Calculated properties

tetragonal Ga1 In1 Mg1 Se4 (space group #82)
functional: r²SCAN+rVV10
mean Bader basin volume (Mg): 6.9 Å³
mean Bader basin volume (In): 20.8 Å³
mean Bader basin volume (Ga): 14.6 Å³
mean Bader basin volume (Se): 35.6 Å³

monoclinic Mo4 Nb2 Ta1 W2 (space group #12)
functional: DFT-r2SCAN
nearest neighbours (Mo–Mo): 2.69 Å
nearest neighbours (W–Mo): 2.70 Å
nearest neighbours (Nb–Nb): 2.76 Å
nearest neighbours (Ta–Nb): 2.79 Å

monoclinic Br3 Nb1 Te1 (space group #13)
functional: r²SCAN+rVV10
elastic constant (C11): 31.0 GPa
elastic constant (C12): 4.7 GPa
elastic constant (C13): 8.9 GPa
elastic constant (C22): 32.1 GPa
elastic constant (C23): 8.9 GPa
elastic constant (C33): 67.4 GPa

tetragonal Bi1 Ni2 O10 Sr5 (space group #139)
functional: r²SCAN+U
sizes of spin moments (with spin-orbit coupling, Ni): 1.03 μB
net spin moment (with spin-orbit coupling): 1.00 μB per formula unit

orthorhombic Ge1 Nd1 Rh1 (space group #62)
functional: DFT-r2SCAN
elastic constant (C11): 184 GPa
elastic constant (C12): 74.2 GPa
elastic constant (C13): 108 GPa
elastic constant (C22): 179 GPa
elastic constant (C23): 86.1 GPa
elastic constant (C33): 101 GPa

inverse perovskite Sr3PbO
functional: DFT-HSE06
calculated band gap: 0.15 eV

Fr2Np2O7 (space group C2/m)
functional: DFT-r2SCAN
electron mass (along a): 1.9 m_e
electron mass (along b): 4.0 m_e

hexagonal Hf3 Sb3 Ti2 (space group #193)
functional: DFT-r2SCAN
states at the Fermi level: 0.80 per eV per atom

Ba4CrAs4 (space group P42/nmc)
functional: r²SCAN+rVV10
largest spin moment within a sphere: 2.46 μB

Tl2TeI2Br4 (space group I4/m)
functional: r²SCAN+rVV10
electron mass (in the ab plane): 0.93 m_e
electron mass (along c): 0.39 m_e

trigonal Cu2 Ir1 Sc3 (space group #164)
functional: DFT-r2SCAN
resistivity times mean free path along worst axis: 14.9 ×10⁻¹⁶ Ω m²

Sr2Pt3Zn4Ga (space group P-4m2)
functional: DFT-r2SCAN
electrons per atom (filled shells, Ga 4p): 2.9
band centre from the Fermi level (filled shells, Ga 4p): -2.83 eV

monoclinic O8 V3 Zn2 (space group #12)
functional: r²SCAN+U shifted to the HSE06 gap
refractive index at 589 nm (at 12° from a): 2.22
refractive index at 589 nm (along b): 2.37
refractive index at 589 nm (at 25° from c): 2.66

orthorhombic Bi1 Pd5 Sc6 (space group #71)
functional: DFT-r2SCAN
shear modulus: 32.1 GPa
Young's modulus: 87.4 GPa
Poisson ratio: 0.36
density: 7.36 g/cm³
hydrostatic bulk modulus: 104 GPa
universal anisotropy index: 0.16

Co2NbIn (space group Fm-3m)
functional: DFT-r2SCAN
reflectance (450 nm): 63 %
reflectance (550 nm): 63 %
reflectance (633 nm): 62 %
reflectance (650 nm): 61 %

tetragonal Ca1 Cd1 F8 Na1 Y1 (space group #119)
functional: DFT-r2SCAN
calculated least direct gap: 6.11 eV

rhombohedral La3 Rh7 Zn2 (space group #166)
functional: DFT-r2SCAN
nearest neighbours (Rh–Zn): 2.56 Å
nearest neighbours (Rh–Rh): 2.66 Å
nearest neighbours (La–Rh): 3.09 Å
nearest neighbours (La–Zn): 3.15 Å

BaHf(PO4)2 (space group P-3)
functional: r²SCAN shifted to the HSE06 gap
refractive index at 589 nm (across c): 1.69
refractive index at 589 nm (along c): 1.71

triclinic Cr1 O12 P4 (space group #2)
functional: r²SCAN+U
volume: 13.3 Å³ per atom

tetragonal Ag1 Al2 Ti1 (space group #123)
functional: DFT-r2SCAN
reflectance (450 nm): 49 %
reflectance (550 nm): 51 %
reflectance (633 nm): 55 %
reflectance (650 nm): 55 %

AgZnFeF6 (space group P-31c)
functional: r²SCAN+U
elastic constant (C11): 111 GPa
elastic constant (C12): 69.7 GPa
elastic constant (C13): 39.8 GPa
elastic constant (C33): 46.2 GPa
elastic constant (C44): 14.5 GPa
elastic constant (C15): 6.0 GPa

AgTeSeO6 (space group P-31c)
functional: DFT-HSE06
sizes of the largest moments within atomic spheres (Se): 0.12 μB
sizes of the largest moments within atomic spheres (O): 0.12 μB

Na2CaPbCl8 (space group P2/m)
functional: r²SCAN+rVV10
hole mass (at 16° from the normal to the bc plane): 5.9 m_e
hole mass (at 16° from c): 10 m_e
hole mass (along b): 48 m_e

orthorhombic Cu1 In2 Sr1 (space group #63)
functional: DFT-r2SCAN
plasma frequency: 4.47 eV
rms Fermi velocity: 7.02 ×10⁵ m/s
resistivity times mean free path: 18.3 ×10⁻¹⁶ Ω m²
lowest plasma frequency: 4.12 eV
highest plasma frequency: 4.75 eV
resistivity times mean free path along best axis: 16.6 ×10⁻¹⁶ Ω m²